DFT (r2SCAN) run on Se1 Ti3 (I-4, #82) finished: small-sphere absorption in water over the 400–700 nm range = 14 μm²/μm³, small-sphere absorption in water over the 700–1350 nm range = 4.2 μm²/μm³
DFT (r2SCAN) run on Ir2 La3 Rh1 Sn3 (P-62m, #189) finished: small-sphere absorption in water over the 400–700 nm range = 13 μm²/μm³, small-sphere absorption in water over the 700–1350 nm range = 5.0 μm²/μm³
DFT (r2SCAN) run on Co4 Mg1 Ti1 (F-43m, #216) finished: small-sphere absorption in water over the 400–700 nm range = 13 μm²/μm³, small-sphere absorption in water over the 700–1350 nm range = 3.8 μm²/μm³
DFT (r2SCAN) run on Sr5AgAu2 (I4/mcm) finished: small-sphere absorption in water over the 400–700 nm range = 61 μm²/μm³, small-sphere absorption in water over the 700–1350 nm range = 5.3 μm²/μm³
r²SCAN+rVV10 run on Au3 Bi4 (C2/m, #12) finished: small-sphere absorption in water over the 400–700 nm range = 9.3 μm²/μm³, small-sphere absorption in water over the 700–1350 nm range = 2.1 μm²/μm³
DFT (r2SCAN) run on Ba3Pd3Zn (Cmcm) finished: small-sphere absorption in water over the 400–700 nm range = 23 μm²/μm³, small-sphere absorption in water over the 700–1350 nm range = 8.2 μm²/μm³
DFT (r2SCAN) run on In5GaBi (P4/mmm) finished: small-sphere absorption in water over the 400–700 nm range = 6.8 μm²/μm³, small-sphere absorption in water over the 700–1350 nm range = 1.5 μm²/μm³
DFT (r2SCAN) run on Ca3Ag2Si4 (C2/m) finished: small-sphere absorption in water over the 400–700 nm range = 14 μm²/μm³, small-sphere absorption in water over the 700–1350 nm range = 7.6 μm²/μm³
DFT (r2SCAN) run on Al1 P1 Pd6 Sr2 (R-3m, #166) finished: small-sphere absorption in water over the 400–700 nm range = 19 μm²/μm³, small-sphere absorption in water over the 700–1350 nm range = 5.4 μm²/μm³
DFT (r2SCAN) run on Nb1 Pt5 Zn1 (P4/mmm, #123) finished: small-sphere absorption in water over the 400–700 nm range = 6.1 μm²/μm³, small-sphere absorption in water over the 700–1350 nm range = 2.4 μm²/μm³
DFT (r2SCAN) run on B7 Ru1 Y3 (Cmcm, #63) finished: small-sphere absorption in water over the 400–700 nm range = 11 μm²/μm³, small-sphere absorption in water over the 700–1350 nm range = 4.8 μm²/μm³
DFT (r2SCAN) run on Ca2 Si4 Y1 Zn4 (Immm, #71) finished: small-sphere absorption in water over the 400–700 nm range = 11 μm²/μm³, small-sphere absorption in water over the 700–1350 nm range = 7.6 μm²/μm³